{"formula": "gas-phase dissociative ionization e⁻ + Co(acac)(C2H4) → Co(C2H4)⁺ + acac + 2 e⁻", "case": "acac: acetylacetonato", "xc": "r2SCAN-D4//ωB97X-D3(BJ)", "remark": "not checked against measurements", "minimum energy thermochemically required for the reaction at 0 K [eV]": 11.18}
{"formula": "gaseous FeC4H9N2O2S, the monomer of Fe2(StBu)2(NO)4", "case": "from the C2/m crystal, 1 f.u. per primitive cell", "xc": "rev-vdW-DF2", "electric dipole moment [D]": 2.28, "minimum harmonic wave number [cm⁻¹]": 42}
{"formula": "reaction 4 ZrCpCl3(g) + 6 H2(g) + 2 SiH4(g) → ZrSi2(s) + 3 ZrCl4(g) + 10 C2H4(g)", "xc": "rev-vdW-DF2", "remark": "this method missed its lab check, putting depositions too far uphill", "electronic contribution to the reaction energy [eV]": 3.01, "Gibbs free energy change at 200 °C for gaseous reactants and products each at 1 bar [eV]": 2.34, "Gibbs free energy change at 300 °C for gaseous reactants and products each at 1 bar [eV]": 1.97, "Gibbs free energy change at 400 °C for gaseous reactants and products each at 1 bar [eV]": 1.62}
{"formula": "rearranged form of amorphous Al2O3 with F", "case": "one impact of a neutral 35 eV Ar atom, incident along the normal, aimed at a point 0.1 Å from the highest atom, which is F, on a line that passes 0.07 Å from F 1.3 Å above the top and 0.98 Å from Al at the top, slab at 0 K", "xc": "PBEsol on r2SCAN geometries", "remark": "not checked against measurements; one trajectory, not a mean; a learned potential made the glass", "energy of the relaxed post-impact slab and all outgoing species at rest, relative to the initial slab plus the isolated projectile [eV]": 1.45}